Simulation summary

the gas-phase formation of MoH(O)F$_3$ and AlH$_2$F from MoOF$_4$ and AlH$_3$ via ligand exchange was studied in ωB97X-D3(BJ), where its entropy of reaction at 298 K and 1 bar equals 28.8 J/(mol K) and its change in zero-point energy on reaction equals 5.6 kJ/mol. the gas-phase abstraction Rh(cod)Cp + CH3 → Rh(cyclo[CH2CH2CHCHCH2CHCHCH])Cp + CH4 (cod: 1,5-cyclooctadiene) was studied in ωB97X-D3(BJ), where its entropy of reaction at 298 K and 1 bar equals 1.8 J/(mol K) and its change in zero-point energy on reaction equals 2.3 kJ/mol. the gas-phase reaction WF$_6$ + H$_2$O$_2$ → W(OOH)F$_5$ + HF was studied in ωB97X-D3(BJ), where its entropy of reaction at 298 K and 1 bar equals -11.0 J/(mol K) and its change in zero-point energy on reaction equals -2.4 kJ/mol. Within ωB97X-D3(BJ), the gas-phase ligand exchange GeCl4 + Al(CH3)3 → GeCl3CH3 + Al(CH3)2Cl is found to have an entropy of reaction at 298 K and 1 bar of 15.7 J/(mol K) and a change in zero-point energy on reaction of 5.5 kJ/mol. the gas-phase reaction MoOF4 + Si(NH2)(OSiH3)3 → Mo(OSi(OSiH3)3)(NH2)F4 (second reactant: a molecular model of an amino group on oxide; surface modeled: silicon oxynitride) was studied in ωB97X-D3(BJ), where its entropy of reaction at 298 K and 1 bar equals -202.4 J/(mol K) and its change in zero-point energy on reaction equals 8.6 kJ/mol. Within ωB97X-D3(BJ), the gas-phase reaction MoO2Br2 + cyclo[OSiH2OSiH2OSiH2OSiH2] → MoO2(OSiH2OSiH2OSiH2OSiH2Br)Br (second reactant: a molecular model of a siloxane ring of four Si; surface modeled: silica) is found to have an entropy of reaction at 298 K and 1 bar of -186.9 J/(mol K) and a change in zero-point energy on reaction of 3.7 kJ/mol. the gas-phase formation of Rh(CH$_2$CHCH$_2$)$_2$I and SiH$_2$ICH$_2$CHCH$_2$ from Rh(CH$_2$CHCH$_2$)$_3$ and SiH$_2$I$_2$ via ligand exchange was studied in ωB97X-D3(BJ), where its entropy of reaction at 298 K and 1 bar equals 34.0 J/(mol K) and its change in zero-point energy on reaction equals -1.7 kJ/mol. the silyl-transfer reaction TiI4 + SiH4 → Ti(SiH3)I3 + HI in the gas phase was studied in ωB97X-D3(BJ), where its entropy of reaction at 298 K and 1 bar equals 25.3 J/(mol K) and its change in zero-point energy on reaction equals -4.6 kJ/mol. Within ωB97X-D3(BJ), the insertion RhCl(CO)$_2$(g) + SiCl$_2$(g) → Rh(SiCl$_3$)(CO)$_2$(g) is found to have an entropy of reaction at 298 K and 1 bar of -179.8 J/(mol K) and a change in zero-point energy on reaction of 5.2 kJ/mol. the gas-phase ligand exchange AlCl3 + SiH2I2 → AlCl2I + SiH2ClI was studied in ωB97X-D3(BJ), where its entropy of reaction at 298 K and 1 bar equals 15.4 J/(mol K) and its change in zero-point energy on reaction equals 0.6 kJ/mol. the gas-phase reaction HfCpCl3 + Si(NH2)4 → Hf(NHSi(NH2)3)CpCl2 + HCl (second reactant: a molecular model of an amino group; surface modeled: silicon nitride) was studied in ωB97X-D3(BJ) (remark: the pair has a much lower bound form, so the molecule may stay on the site instead; the new group bends back onto the metal, which a surface may not allow), where its entropy of reaction at 298 K and 1 bar equals -48.4 J/(mol K) and its change in zero-point energy on reaction equals -6.3 kJ/mol. the gas-phase ligand exchange Al(N(CH3)2)3 + AlH3 → AlH(N(CH3)2)2 + AlH2(N(CH3)2) was studied in ωB97X-D3(BJ), where its entropy of reaction at 298 K and 1 bar equals 30.4 J/(mol K) and its change in zero-point energy on reaction equals 5.2 kJ/mol.